Within DFT (r2SCAN), H migration by the interstitial mechanism in Mo (Im-3m) (at the highest saddle for diffusion in three dimensions, H next to 5 Mo) is found to have a lower local-mode energy ħω_⊥ of hydrogen transverse to the path (frozen host) of 166 meV and an energy ħω of the higher of the two H modes transverse to the diffusion path (frozen lattice) of 250 meV.

An O atom (bonded to 2 In, 1 Ga and 1 Zn; 2.48 Å from the defect) at interstitial H (charge -1; as H on metal; nearest metals In at 1.8 Å, Zn at 1.9 Å, In at 2.7 Å, Zn at 2.8 Å and Zn at 3.6 Å) in amorphous In-Ga-Zn oxide (In:Ga:Zn = 5:1:3) was studied in HSE06 on r²SCAN geometries (remark: such values missed their lab check; a learned potential made the glass; usually not the lowest form at this charge), where its C_Q(¹⁷O) equals -3.02 MHz.

Within rev-vdW-DF2//r²SCAN+rVV10, the etch step CH2F2(g) → CH2F (on 1 Hf and 1 O) + F (on 2 Hf) (CH2F2 breaking its C-F bond) on unmodified (001) face of monoclinic-phase HfO2 (1.06 nm² cell) (remark: not checked against measurements; the surface is metastable, as it has a lower form) is found to have an energy barrier from the adsorbed state of 0.98 eV, a transition state energy with respect to the separated reactants of 0.37 eV and an Ea,rev of 3.42 eV.

the elementary step cyclo[CH2CH2CH2CH2CH2CH2CH2CH2]* → cyclo[CH2CH2CH2CH2CH2CH2CH2CH]* + H* over Si-terminated IrSi(011) (lattice parameters b < a < c) was studied in harmonic transition-state theory on r²SCAN+rVV10//rev-vdW-DF2 (remark: the same calculation in rev-vdW-DF2 missed its lab check on barriers), where its lg(k_fwd/s⁻¹) at 200 °C equals 3.5, its lg(k_fwd/s⁻¹) at 300 °C equals 5.0, its lg(k_fwd/s⁻¹) at 400 °C equals 6.1, its log10(k_rev/s⁻¹) at 300 °C, per site at unit coverages equals 0.0 and its log10 of the reactive sticking probability at 300 °C equals -5.1.

The P-F pair (P_C–F_C) in 4H-silicon carbide (No. 186) (4H polytype, charge +1, C1 symmetry, atom: the defect's F, with 1 Si as neighbours) was studied in DFT (r2SCAN), where its Einstein frequency along the stiffest axis (all other atoms fixed) equals 606 cm⁻¹, its Einstein wavenumber along the intermediate principal axis (all other atoms fixed) equals 233 cm⁻¹ and its single-atom vibrational frequency in the softest direction with all other atoms frozen equals 211 cm⁻¹.

gaseous Mo(PF3)3⁺ (doublet, cation of: tris(trifluorophosphine)molybdenum) was studied in ωB97X-D3(BJ), where its zero point energy (ZPE) equals 0.905 eV.

Within DFT (r2SCAN), a substitutional nitrogen impurity (N_O) in amorphous InGaZnO4 prepared by melt quenching at 270 K/ps (charge -1, as a nitride ion, with N bonded to Zn at 1.95 Å, Zn at 1.98 Å, Ga at 1.98 Å, In at 2.10 Å) (remark: a learned potential made the glass) is found to have a highest harmonic LVM wavenumber of the defect in a rigid host of 681 cm⁻¹ and a net Bader charge of that nitrogen atom of -1.54 e.

Within ωB97X-D3(BJ), gaseous GeF3⁺ (singlet, cation of: trifluorogermyl radical) is found to have a Hirshfeld partial charge on germanium of 1.19 e and a Hirshfeld charge per F atom of -0.06 e.

Within hybrid DFT (HSE06), a Fe interstitial defect (Fe_i) in alpha-quartz silica (No. 154) (charge +2, spin 2, about C1 symmetry) is found to have a total iron spin population of 3.74 electrons, a total oxygen spin population of 0.25 electrons and a total silicon spin population of 0.01 electrons.

Within DFT (r2SCAN), Sc substituting for Al at the metastable form of the coincidence interface of Al3Sc(111) with N-terminated wurtzite AlN(000-1) (one antisite atom per 1.16 nm², matched at 4:13 surface cells, rotated by 13.9°, AlN strained by 3.2% and 3.2%) (remark: not checked against measurements; an idealized interface, with no sites tried inside the AlN; the clean interface may be only metastable; the fracture surfaces are metastable; a lower, rearranged form isn't counted; the conductor would break within itself first; includes a transfer of charge that parted faces wouldn't have) is found to have a free-surface segregation energy from a substitutional site in bulk Al3Sc (negative if bound) (antisite atom on the AlN fracture surface) of -4.81 eV.

the dissociation of adsorbed Al(CH3)3 into adsorbed Al(CH3)2 and CH3 on mixed Al/Ni-terminated NiAl(110) precovered with 12.8 aluminum atoms per nm² (0.94 nm² cell) was studied in RPBE//rev-vdW-DF2 (remark: an adsorbed state may be short-lived; the surface itself rearranges; no saddle, as the path falls straight to the products; a reactant or product has no intact minimum), where its height of the proposed path's energy maximum above the individually adsorbed products equals 0.24 eV.

Within RPBE ΔSCF on r²SCAN+rVV10 geometries, a C atom (bonded to 3 H and Si; one of 3 alike) of intact adsorbed SiMe3(OMe) on clean Ir(111) (coverage 0.98 per nm²) (remark: not checked against measurements) is found to have a core-level C 1s binding-energy shift (relative to C bonded to 3 H and Si in gaseous SiMe3(OMe), after adding the adsorbate-free surface's work function) of -0.86 eV.

Within DFT (r2SCAN), Rh2P (dirhodium phosphide) (No. 225) is found to have an a-axis lattice constant of 5.5073 Å. Experiment gives Rh2P (Fm-3m) a = 5.516 Å.

Within harmonic transition-state theory on RPBE//rev-vdW-DF2, the surface reaction AlH(CH3)F_ads → Al(CH3)F_ads + H_ads on RhAl(110), Al/Rh termination is found to have a lg(k_fwd/s⁻¹) at 200 °C of 13.0, a lg(k_fwd/s⁻¹) at 300 °C of 13.1, a lg(k_fwd/s⁻¹) at 400 °C of 13.1, a log10(k_rev/s⁻¹) at 300 °C, per site at unit coverages of 13.0 and a log10 of the reactive sticking probability at 300 °C of 0.0.

Within DFT (r2SCAN), an O atom (neighbours Ga at 1.84 Å (which has 4 O), Ga at 1.88 Å (5 O), In at 2.24 Å (5 O); 3.86 Å from the defect) at an O vacancy (charge +2; the missing O was bonded to 2 In and 1 Ga; nearest metals In at 2.1 Å, In at 2.7 Å, Ga at 3.0 Å, Ga at 3.1 Å and Ga at 3.2 Å) in amorphous In-Ga oxide (In:Ga = 1:1) (remark: not checked against measurements; a learned potential made the glass; includes a lasting rearrangement of the glass; without the cell's charged background, about 0.2 eV higher per unit of positive charge; with the core hole its sign may differ) is found to have an initial-state chemical shift of the O 1s binding energy from its mean in the defect-free film of -0.13 eV and an initial-state O 1s core-level binding energy shift relative to the same atom in the defect-free structure of -0.51 eV.

The band of the antisymmetric deformation of CH3 bonded to Si (6 modes per cell) at the reacting site after the step O-H* + SiMe3(NMe2) → O-SiMe3* + HNMe2 on hydroxylated wurtzite ZnO(0001) (5.6 bridging OH/nm²) (1.1 nm² cell) was studied in DFT (PBEsol) (remark: such values missed their lab check in r2SCAN+rVV10; the slab has an unscreened polarization field; the product may have lower forms), where its harmonic band position averaged over modes with intensities as weights equals 1384 cm⁻¹.

Within optB88-vdW//rev-vdW-DF2, the reaction Ru(dmbd)(CO)3(g) + H2(g) → Ru(s) + 3 C2H4(g) + 3 CO(g) (dmbd: 2,3-dimethylbutadiene) (remark: this method missed its lab check, putting depositions too far uphill) is found to have a ZPE-uncorrected reaction energy (electronic energies only) of 3.98 eV, a Gibbs free energy change at 200 °C for gaseous reactants and products each at 1 bar of 0.77 eV, a Gibbs free energy change at 300 °C for gaseous reactants and products each at 1 bar of 0.15 eV and a Gibbs free energy change at 400 °C for gaseous reactants and products each at 1 bar of -0.47 eV.

An Ir dopant on an Al site (Ir_Al) in corundum (alumina) (charge 0, atom: Al with 6 O at 1.84 to 2.02 Å, 2.6 Å from the defect) was studied in DFT (r2SCAN), where its net Bader charge on Al in the ground state equals 2.51 e and its defect-induced change in the Bader charge on aluminum equals 0.00 e.

a single phosphorus atom on a perfect, unsupported monolayer of hexagonal BN was studied in rev-vdW-DF2 on r²SCAN+rVV10 geometries (remark: r2SCAN+rVV10 missed the one such barrier measured; bonds of the sheet break open; the guest pulls one of the sheet's atoms from its place; partly strain, at r2SCAN+rVV10's lattice constant), where its energy of the penetration transition state with respect to the isolated atom equals 5.48 eV.

Within HSE06 on r²SCAN geometries, a Zn atom (bonded to 4 O; to 5 O without the defect; 2.34 Å from the defect) at an O vacancy (charge 0; the missing O was bonded to 2 In and 2 Zn; nearest metals Zn at 2.1 Å, In at 2.3 Å, Zn at 2.3 Å, In at 2.5 Å and Zn at 2.9 Å) in amorphous phase of In-Ga-Zn-O with 5:1:6 cation stoichiometry (remark: such values missed their lab check; a learned potential made the glass; it may ionize in a larger cell) is found to have a ⁶⁷Zn quadrupolar coupling constant C_Q of 45.5 MHz.

a single Ni atom on free-standing 1L 1H-MoS2 with one S vacancy in the upper face at ε = +4% (biaxial tension) (where it lands from below) was studied in r²SCAN+rVV10 (remark: this method missed its lab check), where its out-of-plane position relative to the sheet center plane equals -2.43 Å.

the gas-phase reaction Sc(OtBu)3 → Sc(OtBu)2 + OtBu was studied in ωB97M-V//PBE0-D3(BJ) (remark: not checked against measurements), where its bond-breaking enthalpy at 298 K equals 479.4 kJ mol⁻¹, its reaction free energy at 298 K and 1 bar equals 431 kJ mol⁻¹, its reaction free energy at 500 K and 1 bar equals 395 kJ mol⁻¹ and its reaction free energy at 700 K and 1 bar equals 358 kJ mol⁻¹.

a neutral Sc atom interacting with a neutral Ba atom in vacuum (lowest electronic state found, positive if the Ba end is positive) was studied in scalar-relativistic r²SCAN, where its dipole moment at a separation of 2 Å equals 2.15 D, its dipole moment at a separation of 2.2 Å equals 3.84 D, its dipole moment at a separation of 2.4 Å equals 3.98 D and its dipole moment at a separation of 2.6 Å equals 4.45 D.

polar o-HfO2 with 3.12% of the cations replaced by Sr and 1.56% of the O sites left vacant as compensation ((111) film at +3% biaxial strain, one quasi-random Hf31SrO63 cell, uniform polarization reversal with oxygen crossing the cation planes, through Pbcm) was studied in DFT (PBEsol) (remark: the same calculation in r2SCAN+rVV10 missed its lab check; real films switch at far lower fields), where its intrinsic switching field from the maximum slope of the energy path, forward equals 19.4 MV/cm and its intrinsic Ec from the steepest slope of the path (backward) equals 17.6 MV/cm.

Within RPBE on rescaled r²SCAN geometries, P bound to the Al vacancy in TiAl (titanium aluminide) (No. 123) (P next to 8 Ti and 4 Al, including the vacancy's formation, P taken from P2 gas, removed Al referred to the pure element) (remark: not checked against measurements; run without spin, though r2SCAN would give the crystal moments) is found to have a heat of solution without zero-point correction of -1.05 eV and an energy of solution corrected for zero-point vibrations using r2SCAN frequencies of -1.04 eV.

the reaction ScI* → Sc* + I* on Al/Sc-terminated Al3Sc(111) precovered with 13.8 Al per nm² (1.16 nm² cell) was studied in harmonic transition-state theory on r²SCAN+rVV10//rev-vdW-DF2 (remark: the same calculation in rev-vdW-DF2 missed its lab check on clean surfaces' barriers; the saddle has no imaginary mode on a rigid slab), where its lg(k_fwd/s⁻¹) at 200 °C equals 0.3, its lg(k_fwd/s⁻¹) at 300 °C equals 2.4, its lg(k_fwd/s⁻¹) at 400 °C equals 4.0 and its log10(k_rev/s⁻¹) at 300 °C, per site at unit coverages equals 12.2.

hydrogen interstitial (H_i) in amorphous Ga2O3 (180-atom sample no. 7) was studied in r²SCAN + transition-state theory (remark: a learned potential made the glass; the activation energy is too high, to judge by measurements), where its log₁₀(D / cm² s⁻¹) in charge state +1 at 100 °C equals -17.0, its log₁₀(D / cm² s⁻¹) in charge state +1 at 200 °C equals -13.9, its log₁₀(D / cm² s⁻¹) in charge state +1 at 300 °C equals -11.9 and its log₁₀(D / cm² s⁻¹) in charge state +1 at 400 °C equals -10.4.

The reaction Hf(NEtMe)4 → Hf(NEtMe)3* + NEtMe* (Hf(NEtMe)4 = tetrakis(ethylmethylamido)hafnium) at a full inhibitor layer of trimethoxy(propyl)silane (bound by Si(nPr)(OMe)3 → SiC5H13O2* + CH2O* + ½ H2; 2.0 per nm²) on clean W(110) (1.48 nm² cell, gas at 10 Pa) was studied in transition-state theory on optB88-vdW//r²SCAN+rVV10 (remark: not checked against measurements; from a constrained structure, not a true saddle; the inhibitors move aside, over an unknown barrier; with estimated vibrations), where its log k (base 10, k in s⁻¹) for the surface reaction from the adsorbed state at 250 °C equals -30.1.

Within ωB97M-V//ωB97X-D3(BJ), the gas-phase reaction HN(CH3)2 + Si(CH3)(OSiH3)3 → CH4 + Si(OSiH3)3(N(CH3)2) (second reactant: a molecular model of a methyl; surface modeled: a low-k organosilicate) (remark: not checked against measurements) is found to have a ΔHr(T = 298 K) of -66.4 kJ mol⁻¹, a reaction free energy ΔG at 100 °C and 1 bar of -59.4 kJ mol⁻¹, a reaction free energy ΔG at 200 °C and 1 bar of -56.7 kJ mol⁻¹, a reaction free energy ΔG at 300 °C and 1 bar of -53.9 kJ mol⁻¹ and a reaction free energy ΔG at 400 °C and 1 bar of -50.9 kJ mol⁻¹.

substitutional Ru on the Al site at the Σ7(321)[-111] symmetric tilt grain boundary in CsCl-type RuAl (3.0 solute atoms per nm²) was studied in r²SCAN + Landauer transport (remark: this method missed its lab check on pure metals' clean boundaries; may not be converged), where its solute-induced increase in specific grain boundary resistance equals 0.23 fΩ m², its resistance–area product (RA) equals 1.35 fΩ m², its average reflection probability R equals 64.8 % and its area-normalized Landauer conductance equals 0.4815 ×10¹⁵ S/m².

Rh/Rh(111), single adatom at a B-type step with alternating Rh and Mn edge atoms was studied in DFT (PBEsol) (remark: the same calculation in r2SCAN+rVV10 missed its lab check on barriers; the adatom is metastable, as it's lower once it enters or rearranges the surface; the added element's arrangement is assumed), where its hop barrier on the terrace at the top of the step equals 0.194 eV, its step-edge diffusion barrier (hopping along the step's foot) equals 0.518 eV, its descent saddle-point energy for the hop mechanism, relative to the upper-edge adsorption site equals 0.739 eV, its Schwoebel barrier for hopping over the step edge (descent saddle less terrace saddle) equals 0.332 eV, its Eex for descent of the step (from the upper edge) equals 0.048 eV and its ES barrier for descent by exchange, E_saddle(step) − E_saddle(terrace) equals -0.359 eV.

La3In4Ge (No. 140) (r2SCAN structure) was studied in r²SCAN + Boltzmann transport with a constant mean free path (remark: not checked against measurements), where its relative resistivity change in a transverse magnetic field (orbital effect, averaged over three axes, B times mean free path of 100 T nm) equals 6.2 %, its relative resistivity change in a transverse magnetic field (orbital effect, averaged over three axes, B times mean free path of 1000 T nm) equals 110 %, its longitudinal orbital magnetoresistance Δρ/ρ at Bℓ = 100 T nm, averaged over three axes equals 3.5 % and its longitudinal orbital magnetoresistance Δρ/ρ at Bℓ = 1000 T nm, averaged over three axes equals 41 %.